Compound  Symmetry  Functional  Remark  Hole mass (harmonic mean over directions) [m_e]
BeFeSi  I4mm  HLE17  doubtful: the gap is so narrow that the bands may be inverted  0.307